[r²SCAN] Ruddlesden–Popper Sr4V3O10: incompressibility = 169 GPa
[LDA] Ac4GeTe3 (Cmmm): incompressibility = 59 GPa
[r²SCAN] Rh2CuZn3 (Cmmm): incompressibility = 172 GPa
[r2SCAN+rVV10] Ag2CdGaSe4 (Pmn21): incompressibility = 54 GPa
[r²SCAN] ScMgNi (Cmcm): incompressibility = 64 GPa
[r²SCAN] Ti4Fe (I4/m): incompressibility = 115 GPa
[r2SCAN+rVV10] RuCdIn2 (P42/mnm): incompressibility = 95 GPa
[GGA-PBEsol] Ba3Pd2Zn3 (Cmcm): incompressibility = 38 GPa
[r²SCAN] CoNiSi2 (P21/m): incompressibility = 191 GPa
[r²SCAN] NaNb3O8 (Ibam): incompressibility = 188 GPa
[r²SCAN] CaLaScSi2 (P4/mbm): incompressibility = 64 GPa
[r2SCAN+rVV10] LaGa (C2/m): incompressibility = 35 GPa
[r2SCAN+rVV10] ordered CaTe0.75S0.25 (P4/mmm): incompressibility = 45 GPa
[r2SCAN+rVV10] TaCr2 (P63/mmc): incompressibility = 265 GPa
[r2SCAN+rVV10] Sr2F5 (Ibam): incompressibility = 79 GPa
[r²SCAN] double perovskite Ca2AlNbO6: incompressibility = 189 GPa